Calculated properties

| Crystal | Space group | System | Theory | Remark | Result | experiment |
|---|---|---|---|---|---|---|
| monoclinic Pb<sub>2</sub>CaO<sub>5</sub> | C2/c | - | DFT-r2SCAN | doubtful | hole conductivity effective mass (directional harmonic mean) 2.021 m_e | - |
| monoclinic C<sub>6</sub>H<sub>4</sub>ClNO | P2<sub>1</sub> | (100) in-plane biaxial strain of +2% | r2SCAN+D4 | doubtful | hole conductivity effective mass (directional harmonic mean) 3.681 m_e | - |
| orthorhombic ordered Mg<sub>0.5</sub>Zn<sub>0.5</sub>S | Pmc2<sub>1</sub> | uniaxial strain ε = -2.4% along [010] | DFT-PBEsol | - | hole conductivity effective mass (directional harmonic mean) 0.605 m_e; E<sub>strain</sub> 2.581 meV atom⁻¹; axial stress under uniaxial loading (tensile positive) -1.576 GPa | - |
| C5H13Cl3N2Zn | P21 | - | r2SCAN+D3(BJ) | doubtful | hole conductivity effective mass (directional harmonic mean) 3.637 m_e | - |
| t-zirconium oxide | - | under +0.75% shear between [001] and [110] | DFT-r2SCAN | doubtful | hole conductivity effective mass (directional harmonic mean) 1.520 m_e | - |
| monoclinic Ta<sub>2</sub>ScLuO<sub>8</sub> | P2 | - | DFT-r2SCAN | doubtful | hole conductivity effective mass (directional harmonic mean) 2.174 m_e | - |
| monoclinic C<sub>7</sub>H<sub>6</sub>N<sub>2</sub> | P2<sub>1</sub> | - | GLLB-SC | doubtful | hole conductivity effective mass (directional harmonic mean) 8.509 m_e | - |
| γ-gallium(II) selenide | R3m | uniaxial [11-20] strain of +1.5%, laterally clamped | HLE17 | - | hole conductivity effective mass (directional harmonic mean) 0.467 m_e | GaSe (phase not stated): hole mass 0.5 m_e (density-of-states, approximate value, p-type, Hall constant) |
| Al6Se5S | P3m1 | +3% biaxial strain in the (0001) plane, other dimensions held | PBEsol+D3 | - | hole conductivity effective mass (directional harmonic mean) 0.626 m_e | - |
| H8TiN2F6 | P-3m1 | - | DFT (LDA) | doubtful | hole conductivity effective mass (directional harmonic mean) 5.196 m_e | - |
| trigonal Mo<sub>2</sub>AgLuO<sub>8</sub> | P-3m1 | at a pressure of 20 GPa | DFT-PBEsol | - | hole conductivity effective mass (directional harmonic mean) 2.410 m_e | - |
| LiPbCoH6 | P3m1 | - | MGGAC | - | hole conductivity effective mass (directional harmonic mean) 0.931 m_e | - |
| monoclinic C<sub>34</sub>H<sub>16</sub> | P2<sub>1</sub>/c | -2.25% (001) biaxial strain, out-of-plane dimension fixed | r2SCAN+D3(BJ) | - | hole conductivity effective mass (directional harmonic mean) 2.229 m_e | - |
| hexagonal RhBa<sub>3</sub>C<sub>3</sub>N<sub>3</sub> | P6<sub>3</sub>/m | uniaxial strain ε = +0.8% along [11-20] | DFT-PBEsol | - | hole conductivity effective mass (directional harmonic mean) 1.315 m_e; E<sub>strain</sub> 0.212 meV atom⁻¹; axial stress under uniaxial loading (tensile positive) 0.509 GPa | - |
| rhombohedral BiRbS<sub>2</sub> | R3m | - | DFT-HSE06 | doubtful | hole conductivity effective mass (directional harmonic mean) 1.923 m_e | - |
| SrNb2S6 | P-31m | - | DFT-r2SCAN | - | hole conductivity effective mass (directional harmonic mean) 0.646 m_e; median optical excitation energy 2.769 eV | - |
| triclinic AuCdF<sub>5</sub> | P-1 | (001) in-plane biaxial strain of -0.75% | DFT-r2SCAN | - | hole conductivity effective mass (directional harmonic mean) 1.905 m_e; E<sub>strain</sub> 0.408 meV atom⁻¹; mean in-plane normal stress in the tension-positive convention -0.546 GPa | - |
| tetragonal mercuric sulfide | I-4m2 | - | DFT-HSE06 | - | hole conductivity effective mass (directional harmonic mean) 0.108 m_e | - |
| orthorhombic HgLi<sub>2</sub>GeS<sub>2</sub>Se<sub>2</sub> | Fmm2 | +2% (001) biaxial strain, out-of-plane dimension fixed | DFT (LDA) | doubtful | hole conductivity effective mass (directional harmonic mean) 1.094 m_e | - |
| rhombohedral WSc<sub>6</sub>O<sub>12</sub> | R-3 | uniaxial strain ε = +2% along [1-100] | DFT-r2SCAN | - | hole conductivity effective mass (directional harmonic mean) 1.119 m_e; E<sub>strain</sub> 2.419 meV atom⁻¹; axial stress under uniaxial loading (tensile positive) 3.616 GPa | - |
| orthorhombic ordered Rb<sub>0.5</sub>K<sub>0.5</sub>CO | Cmcm | uniaxial [010] strain of +3%, laterally clamped | DFT-HSE06 | doubtful | hole conductivity effective mass (directional harmonic mean) 2.814 m_e | - |
| trigonal SiP<sub>2</sub>O<sub>6</sub>F<sub>2</sub> | P-3 | (0001) in-plane biaxial strain of +1.5% | DFT (LDA) | doubtful | hole conductivity effective mass (directional harmonic mean) 2.634 m_e | - |
| monoclinic methyl cyanide | P2<sub>1</sub>/c | - | r2SCAN+D3(BJ) | doubtful | hole conductivity effective mass (directional harmonic mean) 5.538 m_e | - |
| wurtzite magnesium telluride | - | uniaxial strain ε = -1.5% along [11-20] | MS0 | - | hole conductivity effective mass (directional harmonic mean) 0.606 m_e; E<sub>strain</sub> 0.977 meV atom⁻¹; axial stress under uniaxial loading (tensile positive) -0.612 GPa | - |
| CuAu-ordered In<sub>0.5</sub>Ga<sub>0.5</sub>P | P-4m2 | (001) in-plane biaxial strain of -2.4% | DFT-PBEsol | - | hole conductivity effective mass (directional harmonic mean) 0.168 m_e; E<sub>strain</sub> 9.588 meV atom⁻¹; mean in-plane normal stress in the tension-positive convention -2.853 GPa | - |
| monoclinic Pb<sub>3</sub>Sn<sub>3</sub>Se<sub>2</sub>Te<sub>4</sub> | Cm | - | rev-vdW-DF2 | doubtful: the gap is so narrow that the bands may be inverted | hole conductivity effective mass (directional harmonic mean) 0.075 m_e | - |
| rhombohedral Pb<sub>4</sub>GeSe<sub>4</sub>Te | R3m | - | DFT-PBEsol | doubtful: the gap is so narrow that the bands may be inverted | hole conductivity effective mass (directional harmonic mean) 0.104 m_e | - |
| trigonal BeCaSbH | P3m1 | - | DFT-PBEsol | - | hole conductivity effective mass (directional harmonic mean) 0.553 m_e; Hill shear modulus 43.17 GPa; Hill-averaged Young's modulus 103.1 GPa; elastic constant C<sub>11</sub> 138.1 GPa; elastic constant C<sub>12</sub> 32.89 GPa | - |
| rhombohedral ordered Sc<sub>0.25</sub>Al<sub>0.75</sub>N | R3m | - | DFT-PBEsol | doubtful | hole conductivity effective mass (directional harmonic mean) 1.014 m_e | - |
| trigonal ZnMg<sub>5</sub>Se<sub>3</sub>Te<sub>3</sub> | P3m1 | - | DFT (LDA) | - | hole conductivity effective mass (directional harmonic mean) 0.335 m_e | - |
| InGa3Al3As7 | R3m | -1.5% biaxial strain in the (0001) plane | DFT-r2SCAN | - | hole conductivity effective mass (directional harmonic mean) 0.257 m_e; E<sub>strain</sub> 5.494 meV atom⁻¹; mean in-plane normal stress in the tension-positive convention -2.548 GPa | - |
| monoclinic Sn<sub>3</sub>PtS<sub>6</sub>Se<sub>2</sub> | C2 | - | DFT (LDA) | - | hole conductivity effective mass (directional harmonic mean) 0.921 m_e | - |